At the SOGGA level, Ga5Sn (Cmmm) shows a formation energy from the elements of 0.0 eV per atom.
At the PBEsol level, Cs2AlF5 (P4/mmm) shows a static relative permittivity of 6.
According to MACE-MPA-0 (machine-learned potential), Pd2PtSn (P4/mmm, tetragonal) ((001)-plane biaxial strain: -4.5%, cell clamped out of plane) (remark: without LO-TO splitting) has a highest optical phonon frequency at Γ of 239 cm^-1.
According to PET-OMAD-S+D3(BJ) (machine-learned potential), 1T-hafnium diselenide has a lowest zone-center optical phonon frequency (negative if imaginary) of 107.1 cm^-1.
According to PBEsol, stannite Cu2CdSnTe4 (+1.5% uniaxial strain parallel to [100]) has a lowest zone-center optical phonon frequency (negative if imaginary) of 41.61 cm^-1.
According to M06-2X, AuBiO2 (P2_1/m, monoclinic) has a computed E_gap of 4.4 eV.
According to PBEsol+DMFT, LaRuIrB2 (I-4m2, tetragonal) (in the unit cell of LaRuCoB2) has a largest long-lived d-shell local moment in the paramagnetic state of 0.074 Bohr magnetons, a largest unscreened (instantaneous) d-shell local moment of 1.481 Bohr magnetons and an effective mass enhancement of 1.043.
According to LAK, TiCuAg (I4mm, tetragonal) has an electronic density of states near the Fermi level (within about 0.2 eV) of 0.367 states/eV per atom, a Fermi-surface average of v_F of 4.142 10⁵ m/s, a spin polarization ratio near the Fermi energy of 34.64 % and a largest local spin magnetic moment μ_spin of 0.490 Bohr magnetons.
According to PBEsol, CaMgAu2 (P4/mmm, tetragonal) has a second-order elastic constant C13 of 58.26 GPa, a second-order elastic constant C33 of 113.7 GPa, a second-order elastic constant C44 of 34.35 GPa, a direction-averaged ω_p of 7.037 eV, a Drude plasma frequency for light polarized in the basal plane of 7.014 eV and a c-axis unscreened plasma energy of 7.083 eV.
According to vdW-DF3-opt2, YTaGe (P4/nmm, tetragonal) has a cell volume per atom of 21 Å³/atom.
According to rVV10, Sc3BiSeTe5 (Cm, monoclinic) ((100)-plane biaxial strain: -2%) has a lowest zone-center optical phonon frequency (negative if imaginary) of 43.23 cm^-1.
At the HSE06 level, RbLiH2I4 (I222, orthorhombic) shows a computed E_gap of 4.7 eV.
According to SCAN, Ta2ZrMoP4 (Pmm2) (on the lattice of Ta2NbMoP4) has an electronic density of states near the Fermi level (within about 0.2 eV) of 0.236 states/eV per atom.
According to r2SCAN+rVV10, Ra2YMoO6 (Fm-3m, cubic) has an electronic density of states near the Fermi level (within about 0.2 eV) of 0.382 states/eV per atom.
According to r2SCAN, CuCNS (P6_3mc, hexagonal) ((10-10)-plane biaxial strain: -0.5%) has a static relative permittivity of 5.
At the r2SCAN level, SrPdO3 (P6_3mc, hexagonal) shows a formation energy from the elements of -1.6 eV per atom.
At the HISS level, Al7NP3As3 (R3m, rhombohedral) shows a computed E_gap of 1.4 eV.
According to OFR2, TiSn2Se6 (C2/m, monoclinic) (in the unit cell of ZrSn2Se6) has an electronic density of states near the Fermi level (within about 0.2 eV) of 0.168 states/eV per atom.
At the r2SCAN+SOC level, RhPt3 (P4/mmm, tetragonal) shows a computed E_gap of 0.0 eV.
According to r2SCAN+D3(BJ), LiC2HO2 (P-1) (-1.5% uniaxial strain along [100]) has a computed lowest direct band-gap energy E_dir of 3.684 eV.
At the GFN1-xTB (tight binding) level, zinc-blende GaAs (F-43m) (+4.5% uniaxial strain along [001]) shows a total energy per atom referenced to zero strain of 8.750 meV atom⁻¹ and an axial stress under uniaxial loading (tensile positive) of 2.706 GPa.
According to PBEsol, InSn2Te3 (P-3m1, trigonal) has a product of resistivity and electron mean free path along the c direction of 21.28 10⁻¹⁶ Ω m².
According to revTPSS, LaZnGa (P4/nmm, tetragonal) has an electronic density of states near the Fermi level (within about 0.2 eV) of 0.736 states/eV per atom.
At the MACE-MPA-0 (machine-learned potential) level, Pd3In (Pm-3m) (+0.75% biaxial strain in the (111) plane) shows a lowest zone-center optical phonon frequency (negative if imaginary) of 97.88 cm^-1.
According to PBEsol+DMFT, RuPt (Pmma) (on the lattice of FePt) has a largest long-lived d-shell local moment in the paramagnetic state of 0.251 Bohr magnetons, a largest unscreened (instantaneous) d-shell local moment of 1.604 Bohr magnetons and an effective mass enhancement of 1.181.
According to PET-OMAD-S (machine-learned potential), Mo3Pb (Pm-3n, cubic) has a cell volume per atom of 17 Å³/atom.
At the TASK level, Ca6SeS5 (P-62m, hexagonal) shows an average electron effective mass of 0.55 m₀.
According to r2SCAN, Ba2MgS2Br2 (I4/mmm, tetragonal) ((100)-plane biaxial strain: +2%) has a computed E_gap of 2.9 eV.
According to r2SCAN, NaCl-type hafnium carbide ((111)-plane biaxial strain: +3%) (remark: without LO-TO splitting) has a highest optical phonon frequency at Γ of 384 cm^-1.
According to LDA+SOC, K3RbBeP2 (R3m, rhombohedral) has a computed E_gap of 0.9 eV.
At the PBEsol+DMFT level, VNb (Cmmm) (on the lattice of TaNb) shows a largest long-lived d-shell local moment in the paramagnetic state of 0.870 Bohr magnetons, a largest unscreened (instantaneous) d-shell local moment of 2.126 Bohr magnetons and an effective mass enhancement of 1.642.
According to PBEsol, Cu2CdTiS2Se2 (Fmm2, orthorhombic) has a G_H of 16.45 GPa, a polycrystalline Young's modulus (Hill) of 46.01 GPa, a Poisson's ratio (Voigt–Reuss–Hill average) of 0.398, a longitudinal wave velocity of the polycrystalline aggregate of 4.394 km/s and a polycrystalline transverse sound velocity of 1.808 km/s.